DFT results

Formula; Space group; Functional; Mean interband ε2 from 800 to 2500 nm
intermetallic CrNi6Rh; P-6m2, #187; DFT-r2SCAN; 66
Mg2Rh3Sb (magnesium rhodium antimonide); P-3m1, #164; DFT-r2SCAN; 27
CsIr2As2 (cesium iridium arsenide); I4/mmm, #139; DFT-r2SCAN; 3.3
intermetallic Pd5Pt5Cu2; C2/m, #12; DFT-r2SCAN; 68
BaNd2Mn2O7 (barium neodymium manganese oxide); I4/mmm, #139; r2SCAN+U; 4.8
LaPtGeSi2; I4mm, #107; DFT-r2SCAN; 27
ZrCo6Ge6 (zirconium cobalt germanide); Immm, #71; DFT-r2SCAN; 29
intermetallic Y3Co4Al12; P63/mmc, #194; DFT-r2SCAN; 27
intermetallic ScRh3Al2; P4/mmm, #123; DFT-r2SCAN; 33
La5AgTe4; Immm; r2SCAN+rVV10; 25
RhPt3Sn2; Pmc21; DFT-r2SCAN; 38
Ba2Ru2Ge2N; C2/m, #12; DFT-r2SCAN; 20
PrSbTe; P4/nmm; r2SCAN+rVV10; 10
Mn2RhPt; I4/mmm; DFT-r2SCAN; 25
Y3SbSe2; Immm, #71; r2SCAN+rVV10; 3.5
intermetallic SrCoPdAl5; Imm2, #44; DFT-r2SCAN; 35